Simulation summary

Bis(ethylcyclopentadienyl)ruthenium adsorbed on a full inhibitor layer of chlorotrimethylsilane (bound by SiMe3Cl → SiC3H8Cl* + ½ H2; 1.9 per nm²) on bare Ru(0001) (1.57 nm² cell) was studied in transition-state theory on optB88-vdW//r2SCAN+rVV10 (remark: not checked against measurements; with estimated vibrations), where its Arrhenius activation energy of molecular desorption (250 °C) equals 1.39 eV, its log10 of the rate constant of molecular desorption in s⁻¹ (150 °C) equals 2.0, its log10 of the rate constant of molecular desorption in s⁻¹ (250 °C) equals 5.1 and its log10 of the rate constant of molecular desorption in s⁻¹ (350 °C) equals 7.3. A phosphorus interstitial in cubic BAs [#216] (in the lowest form on its migration path) was studied in r2SCAN (remark: not checked against measurements), where its relaxation volume (charge -1, Fermi level at the valence band top) equals 22.5 Å³ and its relaxation volume (charge -1, Fermi level at the conduction band bottom) equals 23.6 Å³. Within PBEsol, Cl substituting for Si at the coincidence interface of tetragonal WSi2(110) with Si-terminated 3C-SiC(111) (one solute atom per 0.71 nm², matched at 4:9 surface cells, rotated by 0.2°, SiC strained by -1.7% and -2.5%) (remark: the same calculation in r2SCAN missed its lab check; an idealized interface, with no sites tried inside the SiC) is found to have a Rice-Wang change in the work of separation per solute atom (negative if embrittling) (solute on the WSi2 fracture surface) of -1.54 eV. Within harmonic transition-state theory on r2SCAN+rVV10//rev-vdW-DF2, *CCCHO → *CHCC + *O over Rh(211) (remark: the same calculation in rev-vdW-DF2 missed its lab check on barriers; the slab's lower magnetic state isn't used) is found to have a log10 of the forward rate constant in s⁻¹ (200 °C) of 1.6, a log10 of the forward rate constant in s⁻¹ (300 °C) of 3.5, a log10 of the forward rate constant in s⁻¹ (400 °C) of 4.9 and a log10 of the backward rate constant in s⁻¹ (300 °C, per site at unit coverages) of 1.3.